DFT results

Formula  Symmetry  System  Functional  Result  lab value
orthorhombic CaAg4P2  Cmmm  -0.8% biaxial strain in the (001) plane  DFT-r2SCAN  density of states within about 0.2 eV of the Fermi level 0.236 states/eV per atom; energy relative to the unstrained cell 0.935 meV/atom; mean in-plane stress, positive in tension -1.075 GPa  -
orthorhombic Ti4Pt4Pb3Si  Amm2  -  DFT-HSE06  theoretical band gap 0.90 eV  -
Ru2CO  R3m  -  revTPSS  formation energy 0.18 eV/atom  -
orthorhombic Ta2PdSi2  Immm  -  HSE03  volume 15.0 Å³/atom  -
rhombohedral CaVSb2  R3m  -  optB86b-vdW  density of states within about 0.2 eV of the Fermi level 0.890 states/eV per atom; mean Fermi velocity 2.621 10⁵ m/s; spin polarisation near the Fermi level 64.71 %; largest spin moment on one atom 1.741 μB  -
tetragonal TiAg2Au  I4/mmm  -  PBEsol+SOC  theoretical band gap 0.00 eV  -
hexagonal SrIr5  P6/mmm  -  DFT-HSE06  density of states within about 0.2 eV of the Fermi level 0.979 states/eV per atom  -
zinc-blende MgSe  F-43m  at 1.5 GPa  DFT-r2SCAN  lattice constant a 5.883 Å; density 3.369 g/cm³; mean distance to the nearest neighbour 2.548 Å; shortest distance from Mg to its first shell of neighbours 2.548 Å; longest distance from Mg to its first shell of neighbours 2.548 Å; change in volume -2.771 %  MgSe (cubic) at ambient pressure: density 4.2 g/cm³
trigonal CaSnTeO6  P312  -  TPSS  volume 13.8 Å³/atom  -
hexagonal LaPd2Al3  P6/mmm  -  MS-PBEl  density of states within about 0.2 eV of the Fermi level 0.467 states/eV per atom  -
orthorhombic RbBeBr3  Cmc21  -  r2SCAN-L  formation energy -1.57 eV/atom  -
monoclinic Hf2ZrN4  C2/m  -  r2SCAN-L  energy of mixing from Hf3N4 and Zr3N4 in the C2/m structure 3.922 meV/atom  -